First-principles data

DFT (r2SCAN) predicts that tetragonal Pt2Ge (space group #139) has a ρ of 15.41 g/cm^3, an energy relative to competing phases of -34 meV per atom, an E_coh of 5.49 eV/atom and a density of states at the Fermi level of 0.25 per eV per atom.
DFT (r2SCAN) gives hexagonal Hf5Sn2N4 (space group #187) a ρ of 12.18 g/cm^3, an energy relative to competing phases of 64 meV per atom, an E_coh of 6.63 eV/atom and a density of states at the Fermi level of 0.27 per eV per atom.
DFT (r2SCAN) predicts that ScHf2NbC3N (space group R3m) has a ρ of 9.51 g/cm^3, an energy relative to competing phases of 14 meV per atom, an E_coh of 7.62 eV/atom and a density of states at the Fermi level of 0.19 per eV per atom.
DFT (r2SCAN) predicts that tetragonal LaNiNH2 (space group #123) has a ρ of 6.79 g/cm^3, an energy relative to competing phases of 37 meV per atom, an E_coh of 4.30 eV/atom and a density of states at the Fermi level of 0.10 per eV per atom.